Computed values

Task: estimate the r2SCAN on r2SCAN+rVV10 geometries result for an F atom (bonded to Hf of the surface) of reacted F2 (split into 2 × F (on Hf)) on hydroxylated (-111) surface of monoclinic HfO2 (2.3 terminal OH/nm², 2.3 bridging OH/nm², 2.3 H2O/nm²) (adsorption density 0.76 nm⁻²) (remark: other products may be lower).
Answer: Bader charge of F (ground state) -0.71 e, Bader charge of F (with the core hole, counting its charge) 0.03 e and adsorbate's gain of Bader electrons with the core hole (which overstates the charge transfer) 0.26

Q: What does r2SCAN on r2SCAN+rVV10 geometries give for an F atom (bonded to Ti of the surface; accepting an H bond from N; one of 2 alike) of reacted SF6 (split into F4S (with no bond to the surface) and 2 × F (on Ti)) on TiN(111) slab capped by a complete layer of NH in place of the next N plane (adsorption density 1.08 nm⁻²) (remark: an idealized termination; other products may be lower)?
A: The Bader charge of F (ground state) is -0.72 e, the Bader charge of F (with the core hole, counting its charge) is -0.02 e, the adsorbate's gain of Bader electrons with the core hole (which overstates the charge transfer) is 0.47 and the range of the initial-state F 1s shifts over the like atoms (highest less lowest) is 0.06 eV.